Computed values

When the (010) face of orthorhombic silver(III) oxide (space group Fdd2) (6.4 Å slab) is calculated with PBEsol, the surface energy is 1.13 J/m². When monoclinic ordered Si1.5Sn0.5C (space group Cm) is calculated with PBE, the volume is 16.2 Å³ per atom. Experiment gives In (I4/mmm) a work function of 4.2 eV. We ran LDA on the (0001) surface of hcp In (space group P63/mmc) (15.8 Å film) and found that its work function is 4.13 eV. When the (100) face of tetragonal CuSnO2 (space group P4/nmm) (5.7 Å slab) is calculated with PBEsol, the work function is 4.79 eV.